harmonic transition-state theory on RPBE//rev-vdW-DF2 predicts that the reaction Cu(hfac)2* → Cu(hfac)* + hfac* on Al-terminated θ-CuAl2(001) precovered with 15.9 Al per nm² (1.83 nm² cell, hfac: hexafluoroacetylacetonate) (remark: may be too fast, as any rise to the separated fragments isn't counted) has a reactive sticking coefficient at 300 °C (log10) of 0.0. harmonic transition-state theory on r²SCAN+rVV10//rev-vdW-DF2 gives RuO3* → RuO2* + O* on Ru(0001) precovered with 3.9 C/nm² (A = 1.02 nm²) (remark: the same calculation in rev-vdW-DF2 missed its lab check on clean surfaces' barriers; the search may have missed a lower arrangement of the layer; any barrier to entering the layer is left out) a log10 of the probability of reaction per impinging gas molecule at 300 °C, provided the layer does not block it of 0.0.